First-principles data

Formula & Symmetry & System & Functional & Remark & Result \\
\hline
AlB2-type BaGa$_{2}$ & - & cell and coordinates from the r²SCAN meta-GGA & HSE06 + Boltzmann transport with a constant relaxation time & the same calculation in r2SCAN missed its lab check on Hall coefficients for a constant mean free path; the mean Hall coefficient's sign depends on the scattering that is assumed; so anisotropic that a polycrystal's value can lie far from the mean & ordinary weak-field Hall coefficient at 295 K (negative if electron-like) (field along a) -12.6 ×10⁻¹⁰ m³/C; ordinary weak-field Hall coefficient at 295 K (negative if electron-like) (field along c) 33.2 ×10⁻¹⁰ m³/C; ordinary weak-field Hall coefficient at 295 K (negative if electron-like) (averaged over directions) 2.65 ×10⁻¹⁰ m³/C \\
CaGa$_{2}$ & P6$_{3}$/mmc & cell and coordinates from the r²SCAN meta-GGA & r2SCAN + Boltzmann transport with a constant mean free path & this method missed its lab check; the mean Hall coefficient's sign depends on the scattering that is assumed; the bands' parts of the mean Hall coefficient nearly cancel, so unequal scattering could change even its sign & ordinary weak-field Hall coefficient at 295 K (negative if electron-like) (field along a) -0.296 ×10⁻¹⁰ m³/C; ordinary weak-field Hall coefficient at 295 K (negative if electron-like) (field along c) -18.2 ×10⁻¹⁰ m³/C; ordinary weak-field Hall coefficient at 295 K (negative if electron-like) (averaged over directions) -6.26 ×10⁻¹⁰ m³/C \\
Re$_{2}$P & Pnma & r2SCAN-optimized geometry with lattice parameters b < a < c & PBEsol + Boltzmann transport with a constant mean free path & the same calculation in r2SCAN missed its lab check & ordinary weak-field Hall coefficient at 295 K (negative if electron-like) (field along a) -1.51 ×10⁻¹⁰ m³/C; ordinary weak-field Hall coefficient at 295 K (negative if electron-like) (field along b) -1.62 ×10⁻¹⁰ m³/C; ordinary weak-field Hall coefficient at 295 K (negative if electron-like) (field along c) 0.756 ×10⁻¹⁰ m³/C; ordinary weak-field Hall coefficient at 295 K (negative if electron-like) (averaged over directions) -0.790 ×10⁻¹⁰ m³/C \\
Nb$_{2}$C & P$\bar{3}$m1 & - & r2SCAN + Boltzmann transport with electron-phonon scattering & this method missed its lab check on Hall coefficients for a constant mean free path; the lattice has imaginary phonons at 295 K in one or more functionals & ordinary weak-field Hall coefficient at 295 K (negative if electron-like) (field along a) -37.4 ×10⁻¹⁰ m³/C; ordinary weak-field Hall coefficient at 295 K (negative if electron-like) (field along c) -28.2 ×10⁻¹⁰ m³/C; ordinary weak-field Hall coefficient at 295 K (negative if electron-like) (averaged over directions) -34.3 ×10⁻¹⁰ m³/C; phonon-limited Hall mobility at 295 K (from the means over directions) 150 cm²/(V s) \\
anti-ThCr2Si2-type La$_{2}$BiO$_{2}$ & - & cell and coordinates from the r²SCAN meta-GGA & PBEsol + Boltzmann transport with a constant relaxation time & the same calculation in r2SCAN missed its lab check on Hall coefficients for a constant mean free path; so anisotropic that a polycrystal's value can lie far from the mean; numerically unsure, as it hardly conducts in one direction & ordinary weak-field Hall coefficient at 295 K (negative if electron-like) (field along a) 12.1 ×10⁻¹⁰ m³/C; ordinary weak-field Hall coefficient at 295 K (negative if electron-like) (field along c) 0.510 ×10⁻¹⁰ m³/C; ordinary weak-field Hall coefficient at 295 K (negative if electron-like) (averaged over directions) 8.25 ×10⁻¹⁰ m³/C \\
LuCd$_{3}$ & Cmcm & crystal structure from r2SCAN, cell edges c, a, b in order of increasing length & PBEsol + Boltzmann transport with a constant mean free path & the same calculation in r2SCAN missed its lab check; the mean Hall coefficient's sign depends on the scattering that is assumed & ordinary weak-field Hall coefficient at 295 K (negative if electron-like) (field along a) -0.817 ×10⁻¹⁰ m³/C; ordinary weak-field Hall coefficient at 295 K (negative if electron-like) (field along b) 0.390 ×10⁻¹⁰ m³/C; ordinary weak-field Hall coefficient at 295 K (negative if electron-like) (field along c) 2.10 ×10⁻¹⁰ m³/C; ordinary weak-field Hall coefficient at 295 K (negative if electron-like) (averaged over directions) 0.557 ×10⁻¹⁰ m³/C \\
tetragonal Pt$_{3}$Al & P4/mbm & cell and coordinates from the r²SCAN meta-GGA & HSE06 + Boltzmann transport with a constant relaxation time & the same calculation in r2SCAN missed its lab check on Hall coefficients for a constant mean free path; the mean Hall coefficient's sign depends on the scattering that is assumed & ordinary weak-field Hall coefficient at 295 K (negative if electron-like) (field along a) 1.19 ×10⁻¹⁰ m³/C; ordinary weak-field Hall coefficient at 295 K (negative if electron-like) (field along c) 2.37 ×10⁻¹⁰ m³/C; ordinary weak-field Hall coefficient at 295 K (negative if electron-like) (averaged over directions) 1.58 ×10⁻¹⁰ m³/C \\
B2 TiRu & Pm$\bar{3}$m & - & RPBE + Boltzmann transport with electron-phonon scattering & the same calculation in r2SCAN missed its lab check on Hall coefficients for a constant mean free path & ordinary weak-field Hall coefficient at 295 K (negative if electron-like) 9.20 ×10⁻¹⁰ m³/C; phonon-limited Hall mobility at 295 K 160 cm²/(V s) \\